Simulation summary

monolayer GaS on AuAl2(111) was studied in r2SCAN+rVV10 with HSE06 band edges (remark: this method failed a lab check: a barrier's change between two contacts, against spectra), where its electron Schottky barrier equals 0.589 eV and its hole Schottky barrier equals 2.69 eV.
Within r2SCAN+rVV10, Co2Si(100) (Pnma) with a Nb2Se3(10-1) (P2_1/m) overlayer is found to have a work of interfacial separation of 2.02 J/m^2, a minimum interfacial distance of 2.22 Å and a work function difference (film minus the substrate) of 0.757 eV.
Hf(0001) on a Hf-terminated SrHfO3(010) (orthorhombic perovskite structure) substrate was studied in r2SCAN+rVV10 (remark: this method failed a lab check: a work of adhesion's change between two substrates), where its work of separation (WoS) equals 1.92 J/m^2, its W_adh (upper limit 2 × metal surface energy) equals 1.92 J/m^2 and its contact angle (CA) equals 96.5 deg.
Within r2SCAN with HSE06 band edges, Zn on amorphous HfO2 (remark: a learned potential made the glass; doubtful) is found to have a hole Schottky barrier of 4.00 eV.
Within r2SCAN+rVV10, BeSe(100) (F-43m) with a Sr2Nb5O9(001) (P4/mmm) overlayer is found to have a minimum interfacial distance of 1.58 Å and an interface dipole (ID) of -2.06 eV.
CaF2(110) (Fm-3m) with a TiN(100) (Fm-3m) overlayer, fit 2 was studied in r2SCAN+rVV10, where its minimum interfacial distance equals 2.16 Å and its interface dipole (ID) equals 1.30 eV.
R-3m Bi4Se3(0001) on P21 HfZrO4(001) [ferroelectric hafnia (100)] was studied in r2SCAN+rVV10, where its minimum interfacial distance equals 3.08 Å and its interface dipole (ID) equals -0.347 eV.
CuS2(100) (Pa-3) with an Ag(100) (Fm-3m) overlayer was studied in r2SCAN+rVV10, where its work of interfacial separation equals 1.20 J/m^2, its minimum interfacial distance equals 2.57 Å and its work function difference (film minus the substrate) equals -0.967 eV.
Within r2SCAN+rVV10, SnNb2O6(100) (C2/c) with a TiAl(101) (P4/mmm) overlayer is found to have a minimum interfacial distance of 1.92 Å and an interface dipole (ID) of 0.914 eV.
the SrHf0.5Ti0.5O3–LaScO3 heterointerface, pseudomorphic on BaSn0.5Ge0.5O3(001) was studied in a dielectric-dependent hybrid with spin–orbit coupling, where its VBO (first layer − the second layer) equals -0.109 eV, its calculated bandgap of the first layer equals 4.65 eV and its calculated bandgap of the second layer equals 6.18 eV.
Within r2SCAN+rVV10, Sr3P4(110) (Fdd2) with a Pt2Si(100) (I4/mmm) overlayer is found to have a minimum interfacial distance of 2.39 Å and an interface dipole (ID) of 2.36 eV.
Within r2SCAN+rVV10 with HSE06 band edges, F-43m BP(100) on P63mc CdSe(10-10) is found to have a VBO (film − the substrate) of 0.865 eV and a CBO (film − the substrate) of 1.36 eV.
Within r2SCAN+rVV10 with HSE06 band edges, the 2D heterostructure MgCl2/Bi2Se3 is found to have a CBO (top layer − the bottom layer) of 3.64 eV.
Within r2SCAN+rVV10, Pr2O3(0001) (P-3m1) with a GeSe(100) (Pnma) overlayer, fit 2 is found to have a work of interfacial separation of 0.531 J/m^2, a minimum interfacial distance of 1.94 Å and an interface dipole (ID) of 0.658 eV.
Within r2SCAN+rVV10 with HSE06 band edges, RbI(100) (Fm-3m)/SrTiO3(110) (Pm-3m) is found to have a VBO (film − the substrate) of 0.675 eV and a CBO (film − the substrate) of 1.94 eV.
Within r2SCAN+rVV10 with HSE06 band edges, TbPO4(110) (I4_1/amd) with a NiSi2(111) (Fm-3m) overlayer (remark: this method failed a lab check: a barrier's change between two metals on one substrate; 4f levels left out) is found to have an electron Schottky barrier of 3.10 eV and a hole Schottky barrier of 4.81 eV.
Al(100) (Fm-3m) with a TiGa3(001) (I4/mmm) overlayer was studied in r2SCAN+rVV10, where its work of interfacial separation equals 2.93 J/m^2, its minimum interfacial distance equals 2.59 Å and its work function difference (film minus the substrate) equals -0.0645 eV.
TiGe2(111) (Fddd) with a Sm(0001) (P6_3/mmc) overlayer was studied in r2SCAN+rVV10, where its work of interfacial separation equals 2.93 J/m^2, its minimum interfacial distance equals 2.86 Å and its work function difference (film minus the substrate) equals -1.05 eV.
Within r2SCAN+rVV10 with HSE06 band edges, LaGaO3(110) (Pnma) with an Al(111) (Fm-3m) overlayer, fit 3 (remark: this method failed a lab check: a barrier's change between two metals on one substrate) is found to have an electron Schottky barrier of 1.61 eV and a hole Schottky barrier of 3.90 eV.
Within r2SCAN+rVV10 with HSE06 band edges, P63/mmc SrAgP(10-10) on F-43m SiGe(110) is found to have a VBO (film − the substrate) of 0.131 eV and a CBO (film − the substrate) of 0.0653 eV.
Mg2TeSe (space group R3m) was studied in r2SCAN+rVV10, where its mean atomic volume equals 29.6 Å^3/atom.
BaMg2As2(0001) (P-3m1) with a Mg2V2O7(001) (P-1) overlayer was studied in r2SCAN+rVV10, where its work of interfacial separation equals 0.828 J/m^2, its minimum interfacial distance equals 1.98 Å and its interface dipole (ID) equals 0.425 eV.
Y4Al2O (space group I4/mmm) was studied in DFT (r2SCAN), where its bulk elastic modulus equals 71 GPa.
Within r2SCAN+rVV10, InAs(110) (F-43m) with a NiAs(10-10) (P6_3/mmc) overlayer (remark: this method failed a lab check: work of separation) is found to have a work of interfacial separation of 0.827 J/m^2.